ordered LaSe$_{0.75}$S$_{0.25}$ (space group Pm-3m, cubic) (same cell size and shape as Y$_{4}$Se$_{3}$S) was studied in PBEsol, where its λ$_{e}$-ph equals 0.350 and its electronic MFP λ$_{e}$ (T = 300 K) equals 10.31 nm.
K$_{3}$RbBeSb$_{2}$ (space group R3m, rhombohedral) was studied in PBEsol (remark: doubtful), where its average electronic part of the relative permittivity equals 4.945 and its isotropically averaged refractive index n(λ → ∞) equals 2.224.